Computed values

Formula & Case & Method & Remark & Result \\
\hline
aqueous cleavage of the Si-Si bond of SiH2(OH)-SiH2PH2 (a cluster model of phosphorus-doped silicon) by OH⁻ & extra explicit waters: 3, etchant: 1 M, mechanism: associative & LC-ωPBE-D3(BJ)/SMD//B3LYP-D4 & this method missed its lab check; the change with temperature is unreliable & log10 k (Eyring, per bond, k in s⁻¹, 80 °C, 1 M etchant) 4.3 \\
the aqueous cleavage of the Ge-Si bond of GeH(OH)2-SiH3 (a cluster model of SiGe) by F⁻ & 3 further explicit waters, etchant at 1 mol/L, associative path & LC-ωPBE-D3(BJ)/SMD//B3LYP-D4 & this method missed its lab check; the change with temperature is unreliable; ωB97M-V's barriers for Ge and SiGe are far above those from measured etch rates & log10 k (Eyring, per bond, k in s⁻¹, 80 °C, 1 M etchant) -10.9 \\
the aqueous cleavage of the Si-Si bond of Si(OH)F2-SiH3 (a cluster model of silicon) by F⁻ & 3 further explicit waters, etchant at 1 mol/L, associative path & LC-ωPBE-D3(BJ)/SMD//B3LYP-D4 & this method missed its lab check; the change with temperature is unreliable & log10 k (Eyring, per bond, k in s⁻¹, 80 °C, 1 M etchant) -1.7 \\
Si–N bond cleavage in the silicon nitride cluster model Si(NHSiH$_3$)$_3$-NH$_2$ by HF with HCl in aqueous solution & extra explicit H2O: 3, etchant: 1 mol/L, preassociated, mechanism: associative & PBE0-D3(BJ)/SMD//B3LYP-D4 & this method missed its lab check; the change with temperature is unreliable; ωB97M-V's Si-N barriers are far below those from measured etch rates & log10(k$_{Eyring}$/s⁻¹) per bond at 80 °C with 1 mol/L pre-associated etchant 7.0 \\
reaction of the F⁻ anion with Ge(SiH$_3$)$_2$F–SiH$_3$ (model compound for SiGe) that cleaves the Ge–Si linkage in water & adduct-free direct pathway, 1 M etchant, 3 added explicit waters & LC-ωPBE-D3(BJ)/SMD//B3LYP-D4 & this method missed its lab check; the change with temperature is unreliable; ωB97M-V's barriers for Ge and SiGe are far above those from measured etch rates & log10 k (Eyring, per bond, k in s⁻¹, 80 °C, 1 M etchant) -12.8 \\
the aqueous oxidation of the Si-Si bond of SiH(OH)2-SiH3 (a cluster model of silicon) by HO2⁻ & 3 further explicit waters, etchant at 1 mol/L, multistep oxidation & ωB97M-V/C-PCM//B3LYP-D4 & this method missed its lab check; the change with temperature is unreliable & log10 k (Eyring, per bond, k in s⁻¹, 80 °C, 1 M etchant) 8.9 \\
aqueous Al-N scission with H$_2$SO$_4$ as the etching species (Al(OH)$_2$(H$_2$O)-NHAl(OH)$_2$(H$_2$O) cluster for AlN) & route starting with metal binding of the new group, in 1 M pre-associated etchant with 3 extra explicit solvent waters & ωB97M-V/C-PCM//B3LYP-D4 & this method missed its lab check; the change with temperature is unreliable; the metal has fewer neighbors than in many solids, so may react far more easily than its film; the metal may hold too few waters; ωB97M-V's barriers on metals are below measured ones; forms with a further bridge, which can be much lower, were left out & log10(k$_{Eyring}$/s⁻¹) per bond at 80 °C with 1 mol/L pre-associated etchant -0.8; log10(k$_{Eyring}$/s⁻¹) per bond at 160 °C with 1 mol/L pre-associated etchant 2.0 \\
In–O cleavage of [In(OH)$_3$-OSi(OH)$_3$]⁻(aq) by HF$_2$⁻(aq) (In silicate cluster model) & 3 extra explicit H2O, [etchant] = 1 M, incoming ligand coordinates to the metal first & PBE0-D3(BJ)/SMD//B3LYP-D4 & this method missed its lab check; the change with temperature is unreliable; continuum solvation is poor at so high a charge; the metal has fewer neighbors than in many solids, so may react far more easily than its film; the metal may hold too few waters; ωB97M-V's barriers on metals are below measured ones; forms with a further bridge, which can be much lower, were left out & log10 k (Eyring, per bond, k in s⁻¹, 80 °C, 1 M etchant) 9.6 \\
aqueous-phase hydrolysis of the Si-O linkage by H$_3$O⁺ in the Si(OSiH$_3$)(CH$_3$)$_2$-OSiH$_3$ cluster representing a low-κ organosilicate dielectric & extra explicit waters: 3, etchant: 1 M, mechanism: associative & r2SCAN-D4/SMD//B3LYP-D4 & this method missed its lab check; the change with temperature is unreliable; probably too high, as the hydronium must stay beside the bond & log10 k (Eyring, per bond, k in s⁻¹, 80 °C, 1 M etchant) -2.0; log10 k (Eyring, per bond, k in s⁻¹, 160 °C, 1 M etchant) -0.9 \\
the aqueous cleavage of the Si-N bond of SiF3-NHSiH3 (a cluster model of silicon nitride) by water (helped by HF) & 3 further explicit waters, etchant at 1 mol/L, associative path & LC-ωPBE-D3(BJ)/SMD//B3LYP-D4 & this method missed its lab check; the change with temperature is unreliable; another path, with a much lower barrier, may be taken instead; rough, as its top isn't a saddle; ωB97M-V's Si-N barriers are far below those from measured etch rates & log10 k (Eyring, per bond, k in s⁻¹, 80 °C, 1 M etchant) 6.9 \\
reaction of the F⁻ anion with Si(NH$_2$)$_3$–NHBH$_2$ (model compound for SiBN) that cleaves the Si–N linkage in water & extra explicit waters: 3, etchant: 1 M, mechanism: associative & LC-ωPBE-D3(BJ)/SMD//B3LYP-D4 & this method missed its lab check; the change with temperature is unreliable; ωB97M-V's Si-N barriers are far below those from measured etch rates & log10 k (Eyring, per bond, k in s⁻¹, 80 °C, 1 M etchant) -6.6 \\
aqueous-phase Ge-O bond scission by HBr in the SiGe oxide model cluster Ge(OH)$_3$-OSiH$_3$ & extra explicit H2O: 3, etchant: 1 mol/L, preassociated, mechanism: associative & ωB97M-V/C-PCM//B3LYP-D4 & this method missed its lab check; the change with temperature is unreliable & log10(k$_{Eyring}$/s⁻¹) per bond at 80 °C with 1 mol/L pre-associated etchant 5.6 \\
the aqueous cleavage of the Si-Ge bond of Si(GeH3)(OH)2-GeH3 (a cluster model of SiGe) by NH2O⁻ & 3 further explicit waters, etchant at 1 mol/L, associative path & PBE0-D3(BJ)/SMD//B3LYP-D4 & this method missed its lab check; the change with temperature is unreliable; ωB97M-V's barriers for Ge and SiGe are far above those from measured etch rates & log10 k (Eyring, per bond, k in s⁻¹, 80 °C, 1 M etchant) 6.1 \\
aqueous cleavage of the Si-Si bond of SiH3-SiH3 (a cluster model of silicon) by water (helped by H3PO4) & adduct-free direct pathway, 1 M etchant, 3 added explicit waters & r2SCAN-D4/SMD//B3LYP-D4 & this method missed its lab check; the change with temperature is unreliable & log10 k (Eyring, per bond, k in s⁻¹, 80 °C, 1 M etchant) -9.1; log10 k (Eyring, per bond, k in s⁻¹, 160 °C, 1 M etchant) -6.8 \\
Ge–Ge bond cleavage in the SiGe cluster model Ge(GeH$_3$)(SiH$_3$)(OH)-GeH$_3$ by OH⁻ in aqueous solution & extra explicit waters: 3, etchant: 1 M, mechanism: associative & ωB97M-V/C-PCM//B3LYP-D4 & this method missed its lab check; the change with temperature is unreliable; ωB97M-V's barriers for Ge and SiGe are far above those from measured etch rates & log10 k (Eyring, per bond, k in s⁻¹, 80 °C, 1 M etchant) 0.2 \\
aqueous cleavage of the Hf-O bond of Hf(OH)3-OZr(OH)3 (a cluster model of doped or mixed HfO2) by water & hydrolytic cleavage in neat water with 3 additional explicit waters & PBE0-D3(BJ)/SMD//B3LYP-D4 & this method missed its lab check; the change with temperature is unreliable; the metal has fewer neighbors than in many solids, so may react far more easily than its film; the metal may hold too few waters; ωB97M-V's barriers on metals are below measured ones; forms with a further bridge, which can be much lower, were left out & log10(k$_{Eyring}$/s⁻¹) per bond at 80 °C in pure water 5.4; log10(k$_{Eyring}$/s⁻¹) per bond at 160 °C in pure water 6.6 \\
F⁻-mediated Si–Si scission of SiH(GeH$_3$)(SiH$_3$)-SiH$_3$ (a cluster representing SiGe) in aqueous medium & extra explicit waters: 3, etchant: 1 M, mechanism: associative & PBE0-D3(BJ)/SMD//B3LYP-D4 & this method missed its lab check; the change with temperature is unreliable & log10 k (Eyring, per bond, k in s⁻¹, 80 °C, 1 M etchant) -6.6 \\
neutral Si–Ge bond hydrolysis in Si(SiH$_3$)$_2$(OH)–GeH$_3$ (SiGe cluster model) in water & 3 additional explicit water molecules, pure water, direct pathway without an adduct & ωB97M-V/C-PCM//B3LYP-D4 & this method missed its lab check; the change with temperature is unreliable; ωB97M-V's barriers for Ge and SiGe are far above those from measured etch rates & log10(k$_{Eyring}$/s⁻¹) per bond at 80 °C in pure water -0.4; log10(k$_{Eyring}$/s⁻¹) per bond at 160 °C in pure water 0.6 \\
GaCl$_2$(H$_2$O)-PH$_2$ + H$_2$O$_2$ reaction in water (Ga–P bond oxidation, cluster model of GaP) & stepwise oxidative pathway, 1 M etchant, 3 added explicit waters & ωB97M-V/C-PCM//B3LYP-D4 & this method missed its lab check; the change with temperature is unreliable; B3LYP-D4 and ωB97M-V disagree, so the saddle may be misplaced; probably too high, as this functional overestimates saddles with a long O-O bond; the metal has fewer neighbors than in many solids, so may react far more easily than its film; the metal may hold too few waters; ωB97M-V's barriers on metals are below measured ones & log10 k (Eyring, per bond, k in s⁻¹, 80 °C, 1 M etchant) -3.4 \\
the aqueous oxidation of the Ge-H bond of GeH(SiH3)(OH)-H (a cluster model of SiGe) by H2O2 & 3 further explicit waters, etchant at 1 mol/L, one-step oxidation & r2SCAN-D4/SMD//B3LYP-D4 & this method missed its lab check; the change with temperature is unreliable; B3LYP-D4 and ωB97M-V disagree, so the saddle may be misplaced; ωB97M-V's barriers for Ge and SiGe are far above those from measured etch rates & log10 k (Eyring, per bond, k in s⁻¹, 80 °C, 1 M etchant) -0.9 \\
the aqueous oxidation of the Si-H bond of SiH2(GeH3)-H (a cluster model of SiGe) by peracetic acid & 3 further explicit waters, etchant at 1 mol/L, multistep oxidation & LC-ωPBE-D3(BJ)/SMD//B3LYP-D4 & this method missed its lab check; the change with temperature is unreliable & log10 k (Eyring, per bond, k in s⁻¹, 80 °C, 1 M etchant) -11.7 \\
the aqueous oxidation of the Ge-Si bond of GeH(GeH3)(SiH3)-SiH3 (a cluster model of SiGe) by HO2⁻ & 3 further explicit waters, etchant at 1 mol/L, multistep oxidation & PBE0-D3(BJ)/SMD//B3LYP-D4 & this method missed its lab check; the change with temperature is unreliable; ωB97M-V's barriers for Ge and SiGe are far above those from measured etch rates & log10 k (Eyring, per bond, k in s⁻¹, 80 °C, 1 M etchant) 4.5 \\
SiH$_2$(GeH$_3$)-GeH$_3$ + H$_2$SO$_5$ reaction in water (Si–Ge bond oxidation, cluster model of SiGe) & 1 mol dm⁻³ preassociated etchant, 3 further water molecules treated explicitly, oxidation in one elementary step & r2SCAN-D4/SMD//B3LYP-D4 & this method missed its lab check; the change with temperature is unreliable; ωB97M-V's barriers for Ge and SiGe are far above those from measured etch rates & log10(k$_{Eyring}$/s⁻¹) per bond at 80 °C with 1 mol/L pre-associated etchant -0.8; log10(k$_{Eyring}$/s⁻¹) per bond at 130 °C with 1 mol/L pre-associated etchant -0.1 \\
breaking of the Si–O bond in the SiO$_2$ model compound Si(OSiH$_3$)$_3$-OH by HF combined with H$_3$PO$_4$ under aqueous conditions & extra explicit H2O: 3, etchant: 1 mol/L, preassociated, mechanism: associative & ωB97M-V/C-PCM//B3LYP-D4 & this method missed its lab check; the change with temperature is unreliable & log10(k$_{Eyring}$/s⁻¹) per bond at 80 °C with 1 mol/L pre-associated etchant 1.6; log10(k$_{Eyring}$/s⁻¹) per bond at 160 °C with 1 mol/L pre-associated etchant 1.6 \\
cleavage of the Si–O bond by H$_2$O$_2$ (O–O bond retained) in water for the Si(OH)F$_2$-OSiH$_3$ cluster model of SiO$_2$ & extra explicit waters: 3, etchant: 1 M, mechanism: associative & DLPNO-CCSD(T)/CBS//B3LYP-D4 plus ωB97M-V/SMD solvation & this method missed its lab check; the change with temperature is unreliable & log10 k (Eyring, per bond, k in s⁻¹, 80 °C, 1 M etchant) -0.7 \\
the aqueous cleavage of the Nb-N bond of NbO(OH)2-NHNbO(OH)2 (a cluster model of the oxidised surface of a nitride of Nb) by H3PO4 & 3 further explicit waters, etchant at 1 mol/L, a path on which the metal first binds the new group & ωB97M-V/C-PCM//B3LYP-D4 & this method missed its lab check; the change with temperature is unreliable; another path, with a much lower barrier, may be taken instead; the metal has fewer neighbors than in many solids, so may react far more easily than its film; the metal may hold too few waters; ωB97M-V's barriers on metals are below measured ones; forms with a further bridge, which can be much lower, were left out & log10 k (Eyring, per bond, k in s⁻¹, 80 °C, 1 M etchant) 8.9; log10 k (Eyring, per bond, k in s⁻¹, 160 °C, 1 M etchant) 9.7 \\
reaction of the F⁻ anion with Ge(OH)$_2$F–OGe(OH)$_3$ (model compound for GeO$_2$) that cleaves the Ge–O linkage in water & extra explicit waters: 3, etchant: 1 M, mechanism: associative & LC-ωPBE-D3(BJ)/SMD//B3LYP-D4 & this method missed its lab check; the change with temperature is unreliable & log10 k (Eyring, per bond, k in s⁻¹, 80 °C, 1 M etchant) 5.2 \\
aqueous germanium–germanium bond oxidation in the Ge(GeH$_3$)F$_2$–GeH$_3$ cluster model of Ge with peracetic acid as the oxidant & stepwise oxidative pathway, 1 M etchant, 3 added explicit waters & r2SCAN-D4/SMD//B3LYP-D4 & this method missed its lab check; the change with temperature is unreliable; ωB97M-V's barriers for Ge and SiGe are far above those from measured etch rates & log10 k (Eyring, per bond, k in s⁻¹, 80 °C, 1 M etchant) 2.9 \\
the aqueous oxidation of the Si-Si bond of SiH3-SiH3 (a cluster model of silicon) by H2O2 with NH3 & 3 further explicit waters, etchant at 1 mol/L, its parts already together, multistep oxidation & ωB97M-V/C-PCM//B3LYP-D4 & this method missed its lab check; the change with temperature is unreliable & log10(k$_{Eyring}$/s⁻¹) per bond at 80 °C with 1 mol/L pre-associated etchant -1.4 \\
aqueous cleavage of the Si-O bond of Si(OH)2-O in the ring Si(OH)2O(SiH2O)4 (a cluster model of SiO2) by HF & extra explicit waters: 3, etchant: 1 M, mechanism: associative & LC-ωPBE-D3(BJ)/SMD//B3LYP-D4 & this method missed its lab check; the change with temperature is unreliable & log10 k (Eyring, per bond, k in s⁻¹, 80 °C, 1 M etchant) 4.1 \\
aqueous cleavage of the Si-O bond of Si(OH)2-O in the ring Si(OH)2O(Si(OH)2O)3 (a cluster model of SiO2) by water (helped by H3PO4) & extra explicit waters: 3, etchant: 1 M, mechanism: associative & LC-ωPBE-D3(BJ)/SMD//B3LYP-D4 & this method missed its lab check; the change with temperature is unreliable & log10 k (Eyring, per bond, k in s⁻¹, 80 °C, 1 M etchant) 1.5; log10 k (Eyring, per bond, k in s⁻¹, 160 °C, 1 M etchant) 2.0 \\
the aqueous cleavage of the Si-C bond of SiF3-CH2CH2SiH3 (a cluster model of SiC or SiCO) by water & 3 further explicit waters, in pure water, associative path & PBE0-D3(BJ)/SMD//B3LYP-D4 & this method missed its lab check; the change with temperature is unreliable & log10(k$_{Eyring}$/s⁻¹) per bond at 80 °C in pure water -9.5; log10(k$_{Eyring}$/s⁻¹) per bond at 160 °C in pure water -7.0 \\